First-principles data

| Formula | Space group | Case | experiment | Theory | Remark | Result |
|---|---|---|---|---|---|---|
| Ti3HfCN3 | Amm2, No. 38 | - | - | GFN1-xTB (tight binding) | - | G_H 115.0 GPa; aggregate Young's modulus Y (VRH) 293.4 GPa |
| Mg4ZnSe5 | I4/m, No. 87 | - | - | MACE-MPA-0 (machine-learned potential) | - | G_H 40.17 GPa; aggregate Young's modulus Y (VRH) 99.50 GPa; second-order elastic constant C11 114.3 GPa; second-order elastic constant C12 37.15 GPa; second-order elastic constant C13 37.81 GPa; second-order elastic constant C33 116.7 GPa |
| CoCu | P-6m2, No. 187 | - | - | EAM (force field) | - | G_H 61.03 GPa; aggregate Young's modulus Y (VRH) 160.0 GPa; second-order elastic constant C11 236.5 GPa; second-order elastic constant C12 120.6 GPa; second-order elastic constant C13 71.97 GPa; second-order elastic constant C33 267.9 GPa |
| β-HgS | F-43m | on the lattice of CdS | unstrained HgS (cubic, F-43m): C12 = 62.2 GPa, C44 = 26.4 GPa; unstrained HgS (β, F-43m): C11 = 81.3 GPa (300 K) | DFT-PBE | - | G_H 13.26 GPa; aggregate Young's modulus Y (VRH) 37.16 GPa; second-order elastic constant C11 71.55 GPa; second-order elastic constant C12 58.47 GPa; second-order elastic constant C44 21.20 GPa; polycrystalline Poisson's ratio ν (Hill average) 0.401 |
| WO3 | Pm-3m, No. 221 | - | - | PET-MAD-S 1.6 (machine-learned potential) | - | G_H 118.2 GPa; aggregate Young's modulus Y (VRH) 301.0 GPa; second-order elastic constant C11 576.0 GPa; second-order elastic constant C12 42.86 GPa; second-order elastic constant C44 63.73 GPa |
| TiNiCuAl | P4mm, No. 99 | - | - | EAM (force field) | doubtful: it relaxed to a cell whose proportions differ from the given one's by over 8% | G_H 32.16 GPa; aggregate Young's modulus Y (VRH) 85.40 GPa; second-order elastic constant C11 140.4 GPa; second-order elastic constant C12 52.60 GPa; second-order elastic constant C13 76.35 GPa; second-order elastic constant C33 80.16 GPa |
| Nb2TiN3 | P2/m, No. 10 | - | - | PET-OMat-S (machine-learned potential) | - | G_H 95.51 GPa; aggregate Young's modulus Y (VRH) 256.3 GPa; polycrystalline Poisson's ratio ν (Hill average) 0.342; longitudinal wave speed c_L in a polycrystal 7.430 km/s; isotropic aggregate V_S 3.642 km/s; Debye temperature from elastic constants 554.4 K |
| SnGeSi2O8 | Pm | - | - | SevenNet-0 (machine-learned potential) | - | G_H 131.8 GPa; aggregate Young's modulus Y (VRH) 335.2 GPa |
| rock-salt GeSe | - | - | - | DFT-PBEsol | - | G_H 49.83 GPa; aggregate Young's modulus Y (VRH) 119.6 GPa; second-order elastic constant C11 188.2 GPa; second-order elastic constant C12 5.52 GPa; second-order elastic constant C44 32.41 GPa; polycrystalline Poisson's ratio ν (Hill average) 0.200 |
| PdNiSi2 | P4mm | - | - | PET-OMat-S (machine-learned potential) | - | G_H 53.04 GPa; aggregate Young's modulus Y (VRH) 143.3 GPa; second-order elastic constant C11 176.2 GPa; second-order elastic constant C12 156.4 GPa; second-order elastic constant C13 123.0 GPa; second-order elastic constant C33 300.9 GPa |
| InGaP2 | P-4m2, No. 115 | with the lattice vectors of InGaAs2 | - | DFT (LDA) | - | G_H 38.52 GPa; aggregate Young's modulus Y (VRH) 90.13 GPa; second-order elastic constant C11 101.2 GPa; second-order elastic constant C12 7.32 GPa; second-order elastic constant C13 26.82 GPa |
| inverse perovskite Sr3PbO | - | - | - | DFT-PBEsol | - | G_H 37.78 GPa; aggregate Young's modulus Y (VRH) 89.16 GPa; second-order elastic constant C11 92.43 GPa; second-order elastic constant C12 23.45 GPa; second-order elastic constant C44 40.15 GPa; polycrystalline Poisson's ratio ν (Hill average) 0.180 |
| NbWTi2O8 | Cm | - | - | PET-OMat-S (machine-learned potential) | doubtful: it relaxed to a cell whose proportions differ from the given one's by over 8% | G_H 42.15 GPa; aggregate Young's modulus Y (VRH) 116.6 GPa; polycrystalline Poisson's ratio ν (Hill average) 0.383; longitudinal wave speed c_L in a polycrystal 6.434 km/s; isotropic aggregate V_S 2.798 km/s; Debye temperature from elastic constants 401.6 K |
| Pd2Ni3 | R-3m, No. 166 | - | - | MACE-MPA-0 (machine-learned potential) | - | G_H 77.56 GPa; aggregate Young's modulus Y (VRH) 204.1 GPa; second-order elastic constant C11 300.3 GPa; second-order elastic constant C12 132.7 GPa; second-order elastic constant C13 116.1 GPa; second-order elastic constant C33 333.2 GPa |
| Ti4AlC2Bi | P-6m2, No. 187 | - | - | PET-MAD-S 1.6 (machine-learned potential) | - | G_H 76.52 GPa; aggregate Young's modulus Y (VRH) 190.8 GPa; second-order elastic constant C11 265.1 GPa; second-order elastic constant C12 85.90 GPa; second-order elastic constant C13 52.75 GPa; second-order elastic constant C33 226.0 GPa |
| Ga2InP2Sb | P3m1, No. 156 | - | - | DFT-PBE | - | G_H 33.13 GPa; aggregate Young's modulus Y (VRH) 83.18 GPa; second-order elastic constant C11 104.8 GPa; second-order elastic constant C12 34.63 GPa; second-order elastic constant C13 27.82 GPa; second-order elastic constant C33 120.2 GPa |